Simulation summary

r2SCAN+rVV10 run on Y2ZrS5 [Cmcm] finished: density = 3.32 g/cm³
r2SCAN+rVV10 run on C4H18Cl4MnN8O4 [P21/c] finished: hole mass (along a) = 10 m_e
r²SCAN run on ZrTiZnAl [P4mm] finished: net magnetic moment = 0.26 μB per atom
r²SCAN run on Y6Ir5Au [Immm] finished: interband ε2 (3 eV) = 8.5, interband ε2 (5 eV) = 11
r2SCAN+U+rVV10 run on Cs3WCl7 [P4/mbm] finished: distance to the next valence band of its spin = 0.01 eV
r2SCAN+rVV10 shifted to the HSE06 gap run on KLiThSe3 [Cmcm] finished: refractive index at 589 nm (along a) = 2.56, refractive index at 589 nm (along b) = 2.33, refractive index at 589 nm (along c) = 2.48
r2SCAN+rVV10 run on Al2AsSe4 [P4/nnc] finished: mean Bader basin volume (Al) = 6.1 Å³, mean Bader basin volume (As) = 22.4 Å³, mean Bader basin volume (Se) = 34.4 Å³
r²SCAN run on Sc2FeAlC [P4/mmm] finished: nearest neighbours (Fe–C) = 1.87 Å, nearest neighbours (Sc–C) = 2.28 Å, nearest neighbours (Sc–Al) = 2.95 Å
r2SCAN+U run on 9R-barium manganese trioxide finished: electron density of states mass = 15 m_e, effective density of conduction states at 300 K = 1.4e+21 per cm³, distance to the next conduction band of its spin = 0.00 eV, hole mass = 3.2 m_e, hole density of states mass = 2.7 m_e, effective density of valence states at 300 K = 1.1e+20 per cm³
r²SCAN run on zinc metaarsenite [P4_2/mbc] finished: field gradient Vzz (Zn) = 7.00 ×10²¹ V/m², field gradient's asymmetry (Zn) = 0.38, quadrupole coupling size (Zn) = 20.6 MHz, highest NQR line (Zn) = 6.03 MHz, field gradient Vzz (As) = -28.4 ×10²¹ V/m², field gradient's asymmetry (As) = 0.13
HSE run on Ba3CaMo2O9 [C2] finished: calculated band gap = 1.34 eV
r²SCAN run on BaCo2Si2 [I4/mmm] finished: wavelength (dip in reflectance) = 520 nm, reflectance (dip in reflectance) = 36 %
r²SCAN run on Sc2FeGe2 [Pbam] finished: states at the Fermi level per eV per atom of its element (Sc 3d) = 0.59, states at the Fermi level per eV per atom of its element (Fe 3d) = 0.54, states at the Fermi level per eV per atom of its element (Ge 4s) = 0.015, states at the Fermi level per eV per atom of its element (Ge 4p) = 0.14
r2SCAN+rVV10 run on Ba2GaTe4 [P2_1/m] (remark: metallic, and in good metals electrons carry most of the heat) finished: bulk over shear modulus = 1.92, longitudinal sound speed = 3.00 km/s, transverse sound speed = 1.66 km/s, mean sound speed = 1.85 km/s, Debye temperature = 166 K, minimum lattice thermal conductivity = 0.32 W/(m K)
r²SCAN run on Ag2V2O7 [C2/c] finished: formation energy = -1.64 eV per atom
r²SCAN run on Sc4MgCo3 [P4/mmm] finished: net magnetic moment = 0.14 μB per atom